DFT results

According to PET-OMAD-S (machine-learned potential), Au<sub>2</sub>AgIn in I-4m2, no. 119 has an enthalpy of formation of -0.1 eV/atom.

According to PBEsol, Sc<sub>2</sub>Zr<sub>2</sub>Ag in I4/mmm, no. 139 has an enthalpy of formation of -0.1 eV/atom.

At the vdW-DF3-opt1 level, L12 TiIr3 in Pm-3m (remark: doubtful: it includes the strain energy of another functional's geometry) shows an enthalpy of formation of -0.7 eV/atom.

According to MACE-MPA-0 (machine-learned potential), ordered Rh<sub>7</sub>Si<sub>0.5</sub>Ge<sub>0.5</sub> in Fmm2, no. 42 has an enthalpy of formation of -0.1 eV/atom.